Simulation summary

Q: What does DFT-PBEsol give for O3PbZr in Pm-3m (lattice fixed to that of PbTiO3)?
A: The mean nearest-neighbor separation is 2.121 angstrom and the avg. NN distance at the Zr site (6 neighbors) is 1.959 angstrom.

Q: What does DFT-PBE give for CrCoNi2B4 in Pm (+1.5% biaxial strain in the (001) plane, other dimensions held)?
A: The mean nearest-neighbor separation is 1.978 angstrom, the shortest Cr–X distance (X in the first shell) is 2.148 angstrom and the longest Cr–neighbour distance in the first coordination sphere is 2.219 angstrom.

Q: What does DFT-PBE give for AlInN3Y in P3m1 (lattice fixed to that of ScInAlN3)?
A: The mean nearest-neighbor separation is 2.185 angstrom and the avg. NN distance at the Y site (6 neighbors) is 2.298 angstrom.

Q: What does DFT-PBEsol give for GaMn2NNi in P4/mmm ([001], [100] shear strain component = +3.6%)?
A: The mean nearest-neighbor separation is 2.020 angstrom, the shortest N–X distance (X in the first shell) is 1.857 angstrom and the longest N–neighbour distance in the first coordination sphere is 1.914 angstrom.

Task: estimate the DFT-PBE result for CPTiW in P-6m2 (ε = +1% along [0001], all other strain components zero).
Answer: mean nearest-neighbor separation 2.258 angstrom, shortest C–X distance (X in the first shell) 2.165 angstrom and longest C–neighbour distance in the first coordination sphere 2.171 angstrom

Task: estimate the DFT-PBE result for tetragonal BaO3Ti (ε = +1% along [001], all other strain components zero).
Answer: mean nearest-neighbor separation 2.091 angstrom, shortest O–X distance (X in the first shell) 1.816 angstrom and longest O–neighbour distance in the first coordination sphere 2.006 angstrom

Task: estimate the DFT-PBEsol result for AlCdZn in P4mm (ε = -3% along [110], all other strain components zero).
Answer: mean nearest-neighbor separation 2.652 angstrom and shortest Zn–X distance (X in the first shell) 2.658 angstrom

Task: estimate the DFT-PBE result for BaSrHf2O6 in Pmm2 (+3% biaxial strain in the (100) plane, other dimensions held) (remark: doubtful).
Answer: mean nearest-neighbor separation 2.250 angstrom